* TaNb<sub>3</sub>Ga<sub>4</sub> (Cm, monoclinic): PBEsol cell volume per atom 16.1 Å³/atom
* AlIn<sub>3</sub>NP<sub>3</sub> (Cm, monoclinic): PBEsol cell volume per atom 21.1 Å³/atom
* NaTaOCl<sub>4</sub> (C2, monoclinic): rVV10 theoretical E<sub>g</sub> 2.68 eV
* Mg4SSe2Te (P-4m2), -0.8% uniaxial strain along [110]: r²SCAN static dielectric constant κ 6.9
* BeCd<sub>3</sub>Se<sub>2</sub>Te<sub>2</sub> (Fmm2, orthorhombic): HSE06 (remark: doubtful: it includes the strain energy of another functional's geometry) mixing enthalpy with respect to P-4m2 Be<sub>2</sub>SeTe and P-4m2 Cd<sub>2</sub>SeTe 21.17 meV per atom
* CuRhS2 (R-3m): HSE06 mass per unit volume 5.259 g/cm³, average nearest-neighbour interatomic distance 2.207 Å, cell parameter a 3.554 Å, c lattice constant 19.97 Å, average distance from the Cu site to its 2 nearest neighbors 2.155 Å
* RbSrCaO<sub>6</sub>I (R3, rhombohedral), pressure: 10 GPa: r2SCAN+D4 theoretical lowest direct band-gap energy E<sub>dir</sub> 4.549 eV
* Co<sub>2</sub>Cu<sub>2</sub>Al (I4/mmm, tetragonal): r²SCAN (remark: doubtful: it relaxed to a cell whose proportions differ from the given one's by over 8%) net magnetic moment μ 0.61 μB/atom